{"compound": "CdBe4Te5", "space_group": "I-4", "system": "temperature: 900, bands: hse06, carriers: electrons, doping: 19", "method": "derived from AMSET without the carriers' screening of phonons (r2SCAN's bands fitted to HSE06's, with spin-orbit coupling), and from the phonons' Boltzmann equation (r2SCAN+rVV10)", "peak figure of merit with electrons at 900 K for the lattice scaled from 300 K": 0.549}
{"compound": "trigonal SeTeW", "space_group": "P-3m1", "method": "derived from AMSET without the carriers' screening of phonons (r2SCAN's bands fitted to HSE06's, with spin-orbit coupling), and from the phonons' Boltzmann equation (r2SCAN+rVV10)", "peak figure of merit with electrons at 900 K for the lattice scaled from 300 K": 0.82}
{"compound": "monoclinic Cu2O7Sr4", "space_group": "P2_1/c", "method": "derived from AMSET without the carriers' screening of phonons (r2SCAN's bands fitted to HSE06's, with spin-orbit coupling), and from the phonons' Boltzmann equation (r2SCAN+U)", "peak figure of merit with electrons at 900 K for the lattice scaled from 300 K": 0.0372}
{"compound": "tetragonal AgBe2GaTe4", "space_group": "I-42m", "method": "derived from AMSET without the carriers' screening of phonons (r2SCAN's bands fitted to HSE06's, with spin-orbit coupling), and from the phonons' Boltzmann equation (r2SCAN+rVV10)", "peak figure of merit with electrons at 900 K for the lattice scaled from 300 K": 0.378}
{"compound": "monoclinic In3LaS6", "space_group": "P2_1/m", "method": "derived from AMSET without the carriers' screening of phonons (r2SCAN's bands fitted to HSE06's, with spin-orbit coupling), and from the phonons' Boltzmann equation (r2SCAN+rVV10)", "peak figure of merit with electrons at 900 K for the lattice scaled from 300 K": 0.392}
{"compound": "tetragonal BiGa2Se4", "space_group": "P4/nnc", "method": "derived from AMSET without the carriers' screening of phonons (r2SCAN's bands fitted to HSE06's, with spin-orbit coupling), and from the phonons' Boltzmann equation (r2SCAN+rVV10)", "peak figure of merit with electrons at 900 K for the lattice scaled from 300 K": 0.097}
{"compound": "rhombohedral Al2CaO7Sb2", "space_group": "R-3", "system": "temperature: 300", "method": "derived from AMSET without the carriers' screening of phonons (r2SCAN's bands fitted to HSE06's, with spin-orbit coupling), and from the phonons' Boltzmann equation (r2SCAN)", "peak figure of merit with electrons at 900 K for the lattice scaled from 300 K": 0.1988}
{"compound": "KLaTe2", "space_group": "R-3m", "method": "derived from AMSET without the carriers' screening of phonons (r2SCAN's bands fitted to HSE06's, with spin-orbit coupling), and from the phonons' Boltzmann equation (r2SCAN+rVV10)", "peak figure of merit with electrons at 900 K for the lattice scaled from 300 K": 0.665}
{"compound": "orthorhombic BaMgP2Sr", "space_group": "Cmc2_1", "method": "derived from AMSET without the carriers' screening of phonons (r2SCAN's bands fitted to HSE06's, with spin-orbit coupling), and from the phonons' Boltzmann equation (r2SCAN+rVV10)", "peak figure of merit with electrons at 900 K for the lattice scaled from 300 K": 0.54}
{"compound": "monoclinic AlCdCuS3", "space_group": "Cm", "method": "derived from AMSET without the carriers' screening of phonons (r2SCAN's bands fitted to HSE06's, with spin-orbit coupling), and from the phonons' Boltzmann equation (r2SCAN)", "peak figure of merit with electrons at 900 K for the lattice scaled from 300 K": 0.258}
{"compound": "tetragonal ordered BeTe0.75Se0.25", "space_group": "P-4m2", "method": "derived from AMSET without the carriers' screening of phonons (r2SCAN's bands fitted to HSE06's, with spin-orbit coupling), and from the phonons' Boltzmann equation (r2SCAN+rVV10)", "peak figure of merit with electrons at 900 K for the lattice scaled from 300 K": 0.166}
{"compound": "monoclinic Bi4CaO9", "space_group": "P2/c", "method": "derived from AMSET without the carriers' screening of phonons (r2SCAN's bands fitted to HSE06's, with spin-orbit coupling), and from the phonons' Boltzmann equation (r2SCAN)", "peak figure of merit with electrons at 900 K for the lattice scaled from 300 K": 0.198}